* Ga(iPr-guan)3 (solid), molecular solid, P$\bar{1}$, 2 f.u. per primitive cell, assumed isostructural with the indium analogue: rev-vdW-DF2 (remark: this method missed its lab check on differences between like compounds; melting and decomposition are ignored; this method overstates metal-organics' vapor pressures, on average over tenfold; this functional's sublimation energies depend on the pseudopotentials) log10 VP (Pa, 25 °C) -8.2, log10 VP (Pa, 175 °C) 0.3, log10 VP (Pa, 225 °C) 2.0, log10 VP (Pa, 275 °C) 3.4, T$_{sub}$(P$_{vap}$ = 1 Torr) 502 K
* BiBr$_{3}$(s), layered solid with C2/m symmetry and 2 formula units per primitive unit cell: rev-vdW-DF2 (remark: this method missed its lab check on differences between like compounds; melting and decomposition are ignored; this functional's sublimation energies depend on the pseudopotentials) log10 VP (Pa, 25 °C) -8.7, log10 VP (Pa, 250 °C) 1.2, log10 VP (Pa, 300 °C) 2.3, log10 VP (Pa, 350 °C) 3.2, T$_{sub}$(P$_{vap}$ = 1 Torr) 565 K
* solid Li2(hmds)2(C4H10O)2 (C4H10O has SMILES CCOCC), P$\bar{4}$n2 molecular crystal with 2 formula units in the primitive unit cell: r2SCAN-D4//rev-vdW-DF2 (remark: the same calculation in rev-vdW-DF2 missed its lab check on differences between like compounds; melting and decomposition are ignored; this method overstates metal-organics' vapor pressures, on average over tenfold; a very soft mode may overstate the entropy and pressure) log10 VP (Pa, 25 °C) -4.2, log10 VP (Pa, 125 °C) 1.5, log10 VP (Pa, 175 °C) 3.4, log10 VP (Pa, 225 °C) 4.9, T$_{sub}$(P$_{vap}$ = 1 Torr) 413 K
* Fe$_{3}$(CO)$_{9}$Te$_{2}$(s), P$\bar{1}$ molecular crystal with 2 formula units in the primitive unit cell: r2SCAN+rVV10//rev-vdW-DF2 (remark: the same calculation in rev-vdW-DF2 missed its lab check on differences between like compounds; melting and decomposition are ignored) log10 VP (Pa, 25 °C) -3.8, log10 VP (Pa, 50 °C) -2.1, log10 VP (Pa, 100 °C) 0.6, log10 VP (Pa, 150 °C) 2.6, T$_{sub}$(P$_{vap}$ = 1 Torr) 411 K
* solid C15H30N3O6Sb (SMILES CCN(CC)C(=O)[O][Sb]([O]C(=O)N(CC)CC)[O]C(=O)N(CC)CC), R$\bar{3}$ molecular crystal with 2 formula units in the primitive unit cell: PBE0-D4//rev-vdW-DF2 (remark: the same calculation in rev-vdW-DF2 missed its lab check on differences between like compounds; melting and decomposition are ignored) log10 VP (Pa, 25 °C) -5.1, log10 VP (Pa, 150 °C) 2.9, log10 VP (Pa, 200 °C) 4.9, log10 VP (Pa, 250 °C) 6.5, T$_{sub}$(P$_{vap}$ = 1 Torr) 407 K
* solid Au(C12H27P)(C6H9) (C12H27P has SMILES CC(C)(C)P(C(C)(C)C)C(C)(C)C, C6H9 has SMILES [C-]#CC(C)(C)C), molecular crystal, space group Pna21, 4 formula units per primitive cell: rev-vdW-DF2 (remark: this method missed its lab check on differences between like compounds; melting and decomposition are ignored; this method overstates metal-organics' vapor pressures, on average over tenfold; a very soft mode may overstate the entropy and pressure; this functional's sublimation energies depend on the pseudopotentials) log10 VP (Pa, 25 °C) -7.0, log10 VP (Pa, 150 °C) 0.2, log10 VP (Pa, 200 °C) 2.0, log10 VP (Pa, 250 °C) 3.5, T$_{sub}$(P$_{vap}$ = 1 Torr) 476 K
* solid Hf(C8H16NO)4 (C8H16NO has SMILES CC(C)N=C([O-])C(C)(C)C), molecular crystal, space group Cc, 2 formula units per primitive cell, hypothetical packing copied from the Zr analogue: PBE0-D4//rev-vdW-DF2 (remark: the same calculation in rev-vdW-DF2 missed its lab check on differences between like compounds; melting and decomposition are ignored; this method overstates metal-organics' vapor pressures, on average over tenfold) log10 VP (Pa, 25 °C) -3.6, log10 VP (Pa, 200 °C) 4.4, log10 VP (Pa, 250 °C) 5.6, log10 VP (Pa, 300 °C) 6.7, T$_{sub}$(P$_{vap}$ = 1 Torr) 406 K
* solid Ni(tBu-dad)2, molecular crystal, space group P21/c: r2SCAN+rVV10//rev-vdW-DF2 (remark: the same calculation in rev-vdW-DF2 missed its lab check on differences between like compounds; melting and decomposition are ignored) log10 VP (Pa, 25 °C) -6.0, log10 VP (Pa, 125 °C) -0.3, log10 VP (Pa, 175 °C) 1.6, log10 VP (Pa, 225 °C) 3.1, T$_{sub}$(P$_{vap}$ = 1 Torr) 465 K
* solid Cr(py)(CO)3, P21/c molecular crystal with 4 formula units in the primitive unit cell: rev-vdW-DF2 (remark: this method missed its lab check on differences between like compounds; melting and decomposition are ignored; this method overstates metal-organics' vapor pressures, on average over tenfold; this functional's sublimation energies depend on the pseudopotentials) log10 VP (Pa, 25 °C) -0.6, log10 VP (Pa, 75 °C) 1.8, log10 VP (Pa, 125 °C) 3.5, T$_{sub}$(P$_{vap}$ = 1 Torr) 357 K
* solid Bi(C3HF6O)3(py)2 (C3HF6O has SMILES [O-]C(C(F)(F)F)C(F)(F)F), molecular solid, space group P32, 3 formula units in the primitive cell: rev-vdW-DF2 (remark: this method missed its lab check on differences between like compounds; melting and decomposition are ignored; this method overstates metal-organics' vapor pressures, on average over tenfold; a very soft mode may overstate the entropy and pressure; this functional's sublimation energies depend on the pseudopotentials) log10 VP (Pa, 25 °C) -6.5, log10 VP (Pa, 125 °C) 0.2, log10 VP (Pa, 175 °C) 2.5, log10 VP (Pa, 225 °C) 4.2, T$_{sub}$(P$_{vap}$ = 1 Torr) 440 K
* solid In2(dmae)2(Me)4, molecular crystal, space group Pna21: rev-vdW-DF2 (remark: this method missed its lab check on differences between like compounds; melting and decomposition are ignored; this method overstates metal-organics' vapor pressures, on average over tenfold; this functional's sublimation energies depend on the pseudopotentials) log10 VP (Pa, 25 °C) -2.3, log10 VP (Pa, 50 °C) -0.7, log10 VP (Pa, 100 °C) 1.8, log10 VP (Pa, 150 °C) 3.7, T$_{sub}$(P$_{vap}$ = 1 Torr) 382 K
* solid C3H12BN (SMILES [BH3-][NH2+]CCC), P21/c molecular crystal with 4 formula units in the primitive unit cell: rev-vdW-DF2 (remark: this method missed its lab check on differences between like compounds; melting and decomposition are ignored; this functional's sublimation energies depend on the pseudopotentials) log10 VP (Pa, 25 °C) -2.2, log10 VP (Pa, 75 °C) 0.3, log10 VP (Pa, 125 °C) 2.0, log10 VP (Pa, 175 °C) 3.4, T$_{sub}$(P$_{vap}$ = 1 Torr) 401 K
* solid Sr(C14H23)2(thf) (C14H23 has SMILES CC(C)c1cc(C(C)C)c(C(C)C)[cH-]1), molecular crystal, space group C2/c, 2 formula units per primitive cell: rev-vdW-DF2 (remark: this method missed its lab check on differences between like compounds; melting and decomposition are ignored; this method overstates metal-organics' vapor pressures, on average over tenfold; this functional's sublimation energies depend on the pseudopotentials) log10 VP (Pa, 25 °C) -11.4, log10 VP (Pa, 200 °C) 0.1, log10 VP (Pa, 250 °C) 2.0, log10 VP (Pa, 300 °C) 3.5, T$_{sub}$(P$_{vap}$ = 1 Torr) 527 K
* solid Os(C7H10)(C6H6) (C7H10 has SMILES CC1=CCCC=C1), molecular crystal in P212121, 4 formula units in the primitive cell, hypothetical structure modelled on the Ru analogue: r2SCAN-D4//rev-vdW-DF2 (remark: the same calculation in rev-vdW-DF2 missed its lab check on differences between like compounds; melting and decomposition are ignored; this method overstates metal-organics' vapor pressures, on average over tenfold) log10 VP (Pa, 25 °C) 0.6, log10 VP (Pa, 50 °C) 1.8, log10 VP (Pa, 100 °C) 3.7, log10 VP (Pa, 150 °C) 5.1, T$_{sub}$(P$_{vap}$ = 1 Torr) 331 K
* solid Os2(C5Me5)2H4, molecular crystal, space group P2/c, 2 formula units per primitive cell: PBE0-D4//rev-vdW-DF2 (remark: the same calculation in rev-vdW-DF2 missed its lab check on differences between like compounds; melting and decomposition are ignored; this method overstates metal-organics' vapor pressures, on average over tenfold; a very soft mode may overstate the entropy and pressure) log10 VP (Pa, 25 °C) -5.1, log10 VP (Pa, 125 °C) 0.7, log10 VP (Pa, 175 °C) 2.7, log10 VP (Pa, 225 °C) 4.2, T$_{sub}$(P$_{vap}$ = 1 Torr) 433 K
* solid W(C5H8N2)(CO)5 (C5H8N2 has SMILES Cn1[c-][n+](C)cc1), molecular crystal, space group Cc, 4 formula units per primitive cell, hypothetical packing copied from the Cr analogue: rev-vdW-DF2 (remark: this method missed its lab check on differences between like compounds; melting and decomposition are ignored; this method overstates metal-organics' vapor pressures, on average over tenfold; this functional's sublimation energies depend on the pseudopotentials) log10 VP (Pa, 25 °C) -1.2, log10 VP (Pa, 50 °C) 0.3, log10 VP (Pa, 100 °C) 2.6, log10 VP (Pa, 150 °C) 4.4, T$_{sub}$(P$_{vap}$ = 1 Torr) 362 K
* solid Cd2(C7H14NS2)4 (C7H14NS2 has SMILES CC(C)N(C(=S)[S-])C(C)C), P21/c molecular crystal with 2 formula units in the primitive unit cell: r2SCAN-D4//rev-vdW-DF2 (remark: the same calculation in rev-vdW-DF2 missed its lab check on differences between like compounds; melting and decomposition are ignored; this method overstates metal-organics' vapor pressures, on average over tenfold) log10 VP (Pa, 25 °C) -9.8, log10 VP (Pa, 225 °C) 1.7, log10 VP (Pa, 275 °C) 3.2, log10 VP (Pa, 325 °C) 4.5, T$_{sub}$(P$_{vap}$ = 1 Torr) 512 K